According to r2SCAN meta-GGA, tetragonal Al₂WMo (P4mm) has an electron-phonon resistivity at 300 K of 14.1 micro-ohm cm.
According to DFT (PBEsol), hexagonal Ba₃Ca (P6̄m2) (remark: doubtful) has an electron-phonon resistivity at 300 K of 102.3 micro-ohm cm.
At the DFT (PBEsol) level, YPd4Ag (F-43m) shows an electron-phonon resistivity at 300 K of 23.5 micro-ohm cm.
According to r2SCAN meta-GGA, tetragonal MgCd₃ (I4/mmm) (in the unit cell of MgAg₃) has an electron-phonon resistivity at 300 K of 3.5 micro-ohm cm.